With rev-vdW-DF2, we obtain for the reaction SiCl2* → SiCl* + Cl* on Rh(211) (remark: this method missed its lab check) a transition-state energy relative to the adsorbed reactant of 0.02 eV and an ETS − E(gas-phase reactant) of -3.84 eV.

Calculations on the reaction Ir(MeCp)(chd)* → Ir(cyclo[CH2CHCHCHCHCH])(MeCp)* + H* on Ir(111) precovered with 3.7 NH per nm² (1.61 nm² cell, chd: 1,3-cyclohexadiene) with optB88-vdW//rev-vdW-DF2 (remark: the same calculation in rev-vdW-DF2 missed its lab check on clean surfaces' barriers; the barrier may be too high, as the path starts above the reactants' lowest state; the layer rearranges into a higher form than its reference, and a lower one may exist; the search may have missed a lower arrangement of the layer) yield a transition-state energy relative to the adsorbed reactant of 1.47 eV and an ETS − E(gas-phase reactant) of 0.33 eV.

With optB88-vdW//rev-vdW-DF2, we obtain for the H-elimination step cyclo[C(CH2CH3)CH2CH2CH2CH]* → cyclo[C(CH2CH3)CH2CH2CHCH]* + H* on an Co(0001) slab (remark: the same calculation in rev-vdW-DF2 missed its lab check) a transition-state energy relative to the adsorbed reactant of 0.44 eV and an ETS − E(gas-phase reactant) of -0.63 eV.

With rev-vdW-DF2, we obtain for *TiH(NH2)F → *Ti(NH2)F + *H on the N/Ti-terminated TiN(100) facet (remark: this method missed its lab check) a transition-state energy relative to the adsorbed reactant of 1.17 eV.

With rev-vdW-DF2, we obtain for the reaction NH2* → NH* + H* on Ru(0001) precovered with 9.8 NH per nm² (1.02 nm² cell) (remark: this method missed its lab check on clean surfaces' barriers; the layer rearranges into a higher form than its reference, and a lower one may exist; the barrier may be too high, as the path starts above the reactants' lowest state) a transition-state energy relative to the adsorbed reactant of 1.12 eV.

With rev-vdW-DF2, we obtain for the reaction HN(CH3)2* → CH3NHCH2* + H* on Cu(111) (remark: this method missed its lab check) a transition-state energy relative to the adsorbed reactant of 1.30 eV and an ETS − E(gas-phase reactant) of 0.43 eV.

With optB88-vdW//rev-vdW-DF2, we obtain for the surface reaction Al(C2H5)2Cl_ads → Al(C2H5)Cl_ads + C2H5_ads at the Al/Ni-terminated (110) surface of NiAl (remark: the same calculation in rev-vdW-DF2 missed its lab check) a transition-state energy relative to the adsorbed reactant of 0.26 eV and an ETS − E(gas-phase reactant) of -1.15 eV.

With rev-vdW-DF2, we obtain for the splitting of SiI2N(CH3)2* into N(CH3)2* and SiI2* on the Mo3Si(110) surface with silicon as the outermost layer (remark: this method missed its lab check) a transition-state energy relative to the adsorbed reactant of 0.75 eV.